First-principles data

Compound & Space group & Case & Functional & Remark & Result \\
\hline
triclinic Pd(AsF6)2 & P-1, triclinic & - & r2SCAN+rVV10 & - & F a-axis RMS displacement at 298 K 0.136 Å; rms displacement of F along the b axis at 298 K 0.132 Å; rms displacement of F along c at 298 K 0.136 Å \\
triclinic Ca4TiN4 & P-1, triclinic & - & r2SCAN + SOC & - & undoped Seebeck coefficient at 900 K in the density-of-states scattering model -1061 μV/K \\
tetragonal HfGa2 & I4_1/amd, tetragonal & - & HSE06 + SOC & - & Seebeck tensor component S_aa at room temperature without doping 4 μV/K; Seebeck tensor component S_cc at 900 K without doping 1 μV/K \\
Eu2SiSe4 & P21/m & - & r2SCAN+U & - & Weiss temperature -5.1 K \\
tetragonal Ti5Co4Au & P4/mmm, tetragonal & - & r2SCAN + SOC & - & gold orbital moment m_orb for S ∥ a -0.013 μ_B \\
CsCl-type ErAu & - & - & HSE & - & enthalpy of formation -0.90 eV/atom \\
orthorhombic Ni2AuSn & Pmmn, orthorhombic & - & r²SCAN & - & Au quadrupolar coupling constant C_Q (absolute value) 20.6 MHz; position of the highest-frequency peak in the gold NQR spectrum 10.5 MHz \\
tetragonal YbTaRu2 & P4/mmm, tetragonal & - & r²SCAN & - & N_5d(E_F) of Yb in states/(eV·Yb atom) 0.22; N_4f(E_F) of Yb in states/(eV·Yb atom) 3.25; N_5d(E_F) of Ta in states/(eV·Ta atom) 0.16; N_4d(E_F) of Ru in states/(eV·Ru atom) 0.26 \\
trigonal SrMg2N2 & P-3m1, trigonal & Fe at the Mg position, at the allowed chemical potentials that minimize its formation energy & r2SCAN with HSE06 band edges & - & midgap formation energy 0.98 eV \\
hexagonal NiPt3 & P-6m2, hexagonal & - & r²SCAN & - & DOS at E_F 0.88 per eV per atom \\
orthorhombic Mg8Au2In & Imm2, orthorhombic & - & r²SCAN & - & gold electric field gradient (V_zz) 7.37 ×10²¹ V/m²; electric field gradient asymmetry η at the gold nucleus 0.30; Au quadrupolar coupling constant C_Q (absolute value) 97.5 MHz; position of the highest-frequency peak in the gold NQR spectrum 49.5 MHz \\
R-3m Bi(01-12)/Fd-3m Ca2Ta2O7(100) interface & - & - & r2SCAN+rVV10 & - & minimum interfacial distance 2.66 Å; interface dipole Δ 0.02 eV \\
orthorhombic Sr6Ga5 & Immm, orthorhombic & - & r²SCAN & - & elastic stiffness constant C55 10.6 GPa \\
hexagonal Y3AuGa3Ge2 & P-62m, hexagonal & 197Au Mössbauer spectroscopy & r²SCAN & - & Au quadrupole splitting -0.88 mm/s; gold electric field gradient (V_zz) -8.31 ×10²¹ V/m²; electric field gradient asymmetry η at the gold nucleus 0.00 \\
a-SiO2 with a Mo3W metal gate & - & - & r²SCAN & a learned potential made the glass & work of separation W_sep without relaxation 1.581 J m⁻² \\
tetragonal Ti2CrSi2 & P4/mbm, tetragonal & - & r²SCAN & - & Weiss temperature 430 K \\
monoclinic Cu3Au2Si & Cm, monoclinic & - & r²SCAN & - & electric field gradient asymmetry η at the silicon nucleus 0.07 \\
P6_3mc BeO(10-10) on top of Fm-3m PbSe(100) & - & - & r2SCAN+rVV10 with HSE06 band edges & this method missed its lab check & CBM of the film relative to the substrate 5.66 eV \\
ScSi/InAlAs2(001) Schottky junction & - & - & r²SCAN & - & areal energy density of the interface -0.71 J m⁻² \\
Zr2WO4(PO4)2 & Pbcn & W vacancy & r2SCAN with HSE06 band edges & - & number of unpaired electrons (q = -6) 0.00 \\
orthorhombic Mg2AuGa3 & Pmm2, orthorhombic & - & r²SCAN & - & gold electric field gradient (V_zz) 27.6 ×10²¹ V/m²; electric field gradient asymmetry η at the gold nucleus 0.16; Au quadrupolar coupling constant C_Q (absolute value) 364 MHz; position of the highest-frequency peak in the gold NQR spectrum 183 MHz \\
monoclinic Ca2ScTaO6 & P2_1/c, monoclinic & - & r²SCAN & - & electron polaron effective mass 1.8 m_e \\
tetragonal Ag6AuIn & P4/mmm, tetragonal & 197Au Mössbauer spectroscopy & r²SCAN & - & Au quadrupole splitting 0.18 mm/s; gold electric field gradient (V_zz) 1.67 ×10²¹ V/m²; electric field gradient asymmetry η at the gold nucleus 0.00 \\
TiCuIn & P63/mmc & - & r²SCAN & - & Weiss temperature 8.3 K \\
orthorhombic Ce3Ir2Cu2Si4 & Immm, orthorhombic & - & r²SCAN & - & iridium electric field gradient (V_zz) -6.28 ×10²¹ V/m²; electric field gradient asymmetry η at the iridium nucleus 0.13; Ir quadrupolar coupling constant C_Q (absolute value) 124 MHz; position of the highest-frequency peak in the iridium NQR spectrum 62.1 MHz; electric field gradient asymmetry η at the copper nucleus 0.10 \\
orthorhombic CsAgHgS2 & Cmme, orthorhombic & - & r2SCAN+rVV10 & - & mercury electric field gradient (V_zz) 7.12 ×10²¹ V/m²; electric field gradient asymmetry η at the mercury nucleus 0.57; Hg quadrupolar coupling constant C_Q (absolute value) 66.7 MHz; position of the highest-frequency peak in the mercury NQR spectrum 35.1 MHz \\
monoclinic potassium carbodiimide & C2/m, monoclinic & at 300 kelvin & r²SCAN & - & median phonon mean free path for heat conduction 7.0 nm; median relaxation time of heat-carrying phonons 2.5 ps \\
In2Se3-tet on Bi2Se3 & - & - & r2SCAN+rVV10 & unreliable, as it has next to no gap & interface dipole Δ -0.038 eV \\
cubic Ba3Ir4Ge4 & I-43m, cubic & - & r²SCAN & - & Ir quadrupolar coupling constant C_Q (absolute value) 52.4 MHz; position of the highest-frequency peak in the iridium NQR spectrum 26.2 MHz \\
tetragonal MnRh6Sn & P4/mmm, tetragonal & - & r2SCAN + SOC & - & μ_orb of Mn (spins ∥ b) 0.028 μ_B; manganese orbital moment m_orb for S ∥ a 0.029 μ_B \\
triclinic YHgTe2 & P-1, triclinic & - & r2SCAN+rVV10 & - & mercury electric field gradient (V_zz) -60.8 ×10²¹ V/m²; electric field gradient asymmetry η at the mercury nucleus 0.15; Hg quadrupolar coupling constant C_Q (absolute value) 569 MHz; position of the highest-frequency peak in the mercury NQR spectrum 286 MHz \\
lithium niobate-type magnesium metatitanate & - & vacancy on the Mg sublattice & r2SCAN with HSE06 band edges & - & E(3+/2+) - E_VBM 0.82 eV; E(2+/1+) - E_VBM 0.96 eV \\